Computed values

At the PBEsol level, tetragonal MnFe$_2$Co$_3$(110) surface in P4/mmm (d$_{slab}$ = 8.0 Å) shows a surface energy of 2.77 J/m2.

According to r2SCAN+SOC, tetragonal Nb$_5$W$_3$(110) surface in P4/mmm (d$_{slab}$ = 9.1 Å) has a surface energy of 2.66 J/m2.

According to WC, the (100) surface of MgAg2GeTe4 in I-42m (15.8 Å film) (remark: doubtful: it includes the strain energy of another functional's geometry) has a surface energy of 0.52 J/m2.

At the PET-OMat-S (machine-learned potential) level, tetragonal Rh$_4$Ni(101) surface in I4/mmm (d$_{slab}$ = 7.9 Å) shows a surface energy of 2.31 J/m2.

According to TM, tetragonal CuAl$_6$(101) surface in I4/mmm (d$_{slab}$ = 8.4 Å) (remark: doubtful: it includes the strain energy of another functional's geometry) has a surface energy of 1.48 J/m2.

According to LDA, orthorhombic ScNiGe(010) surface in Pnma (d$_{slab}$ = 6.1 Å) (remark: doubtful: it includes the strain energy of another functional's geometry) has a surface energy of 2.18 J/m2.

At the HSE06 level, orthorhombic CaPdIn$_2$(001) surface in Cmcm (d$_{slab}$ = 7.7 Å) (remark: doubtful: it includes the strain energy of another functional's geometry) shows a surface energy of 1.08 J/m2.

At the vdW-DF-cx level, rhombohedral MoPd$_3$(11$\bar{2}$0) surface in R$\bar{3}$m (d$_{slab}$ = 4.1 Å) (remark: doubtful: it includes the strain energy of another functional's geometry) shows a surface energy of 2.37 J/m2.

According to PET-MAD-S 1.6+D3(BJ) (machine-learned potential), the (110) surface of Fr4HfTe4 in I-42m (21.9 Å film) has a surface energy of 0.25 J/m2.

According to PBEsol, the (100) surface of Sr2CuFeO3S in P4/nmm (5.8 Å film) has a surface energy of 0.91 J/m2.

According to PBEsol, the (11-20) surface of Hf3TiP4 in P3m1 (7.2 Å film) has a surface energy of 1.92 J/m2.

At the MEAM (force field) level, the (100) surface of V4Co5 in I4/mmm (7.6 Å film) shows a surface energy of 2.41 J/m2.

According to r2SCAN, the (11-20) surface of MgHg3Te4 in R3m (11.5 Å film) has a surface energy of 0.21 J/m2.

According to HSE06, orthorhombic Ag$_2$AsS$_3$(010) surface in Imm2 (d$_{slab}$ = 5.7 Å) (remark: doubtful: it includes the strain energy of another functional's geometry) has a surface energy of 0.18 J/m2.

At the r2SCAN level, trigonal Rb$_2$LiRhH$_6$(11$\bar{2}$0) surface in P$\bar{3}$m1 (d$_{slab}$ = 8.9 Å) shows a surface energy of 0.37 J/m2.

At the PBEsol level, tetragonal chromium monoboride(100) surface (d$_{slab}$ = 7.2 Å) shows a surface energy of 4.50 J/m2.

According to r2SCAN, rhombohedral Au$_6$Zn$_8$Ga(0001) surface in R$\bar{3}$ (d$_{slab}$ = 10.7 Å) has a surface energy of 1.04 J/m2.

According to EAM (force field), orthorhombic TiPt(001) surface in Pnma (d$_{slab}$ = 10.9 Å) has a surface energy of 1.93 J/m2.

According to r2SCAN+SOC, the (101) surface of Ag2HgBr4 in I-42m (16.1 Å film) (remark: doubtful: it includes the strain energy of another functional's geometry) has a surface energy of 0.10 J/m2.

According to PBEsol, hexagonal CaYRh$_4$Sn$_2$(11$\bar{2}$0) surface in P$\bar{6}$m2 (d$_{slab}$ = 4.4 Å) has a surface energy of 1.37 J/m2.

At the HSE12s level, orthorhombic Al$_2$BP$_3$(100) surface in Imm2 (d$_{slab}$ = 5.4 Å) (remark: doubtful: it includes the strain energy of another functional's geometry) shows a surface energy of 1.08 J/m2.

At the HISS level, tetragonal Sn$_4$PSe$_3$(100) surface in I4/mmm (d$_{slab}$ = 8.7 Å) (remark: doubtful: it includes the strain energy of another functional's geometry) shows a surface energy of 0.21 J/m2.

According to SevenNet-0 (machine-learned potential), orthorhombic Ni$_2$AgCu$_5$(110) surface in Pmm2 (d$_{slab}$ = 8.3 Å) has a surface energy of 1.22 J/m2.

According to r2SCAN+SOC, tetragonal BaAu$_2$AgGa(100) surface in I$\bar{4}$m2 (d$_{slab}$ = 6.7 Å) (remark: doubtful: it includes the strain energy of another functional's geometry) has a surface energy of 0.76 J/m2.